Calculated properties

At the r2SCAN+rVV10 level, a (110)-oriented surface of Na5Mg10In4GaTe20 in Pmn21 (remark: may be polar) shows a surface energy γ of 0.42 J/m².
At the GGA-PBEsol level, V5Re4S in Cmcm shows a heat of formation of -0.45 eV/atom.
At the r2SCAN meta-GGA level, a (1-10)-oriented surface of Ba8Sr7Hg(O2)16 in P1 shows a surface energy γ of 0.52 J/m².
According to r2SCAN+rVV10, Ba2CuP in P63/mmc has a V/N of 36.6 Å^3/atom.
At the r2SCAN meta-GGA level, La2Th6PaS10 in C2/m shows a theoretical energy gap of 0.00 eV.
At the RPBE level, a (001)-oriented surface of CeTh3Fe4Si4 in P4mm (remark: on the Th side of (001), next to Fe, Si and Th) shows a RPBE dissociative adsorption energy of N2 (adjacent fragments) of -1.06 eV.
At the r2SCAN+U level, Lu2Ge2O7 in C2/m shows a ρ_calc of 6.76 g cm⁻³.
According to r2SCAN meta-GGA, Na2S·5H2O in Cmcm has a ρ_calc of 1.62 g cm⁻³, a decomposition energy ΔEd (compound minus competing phases) of -8 meV/atom and a cohesion energy of 3.48 eV/atom. In the lab, it shows a density of 1.58 g/cm³.
At the the study of adsorption in BEEF-vdW (on RPBE's structures) level, a (001)-oriented surface of Cu4Be in C2/m (slab: large) shows a BEEF-vdW error estimate for E_ads(Cl) of 0.14 eV, a BEEF-vdW uncertainty in the adsorption energy of OH of 0.19 eV and a BEEF-vdW error estimate for the adsorption energy of Cl relative to that of OH of 0.12 eV.
At the r2SCAN meta-GGA level, a (100)-oriented surface of cubic tin(II) tungstate shows a surface energy γ of 0.31 J/m².
According to r2SCAN meta-GGA, NiPt6Zn2 in I4/mmm (remark: the magnetic order is undecided) has a maximum local magnetic moment of 1.11 μB, a saturation magnetization of 0.16 T, a magnitude of the spin polarisation of the Fermi-level density of states of 18 % and a min(E_non-FM) − EFM of 3 meV per magnetic atom.
At the HSE06 hybrid DFT level, Au4Hf3O8 in R-3m shows a theoretical energy gap of 2.60 eV.
According to r2SCAN meta-GGA, the (103) surface of WSi in P4/nmm has a surface energy γ of 2.76 J/m².
At the r2SCAN meta-GGA level, Ta5W2C5 in P4/nmm shows a V/N of 12.0 Å^3/atom.
At the HSE06 hybrid DFT level, Rb2BrClF8 in Immm shows a theoretical energy gap of 5.08 eV.
At the r2SCAN meta-GGA level, a (010)-oriented surface of SrCaBiTaO6 in P21 shows a surface energy γ of 1.04 J/m².